Task: estimate the LDA result for trigonal Ge₂Ga₂Se₅ (No. 164).
Answer: N(E) within ~0.2 eV of E_F 0.228 states/eV per atom, second-order elastic constant C11 80.22 GPa, second-order elastic constant C12 66.48 GPa, second-order elastic constant C13 26.17 GPa, second-order elastic constant C33 53.91 GPa and second-order elastic constant C44 3.81 GPa

Task: estimate the PBE result for rhombohedral PtNi₄ (No. 166) (under biaxial strain of -2% in the (0001) plane) (remark: doubtful).
Answer: total energy per atom referenced to zero strain 13.85 meV/atom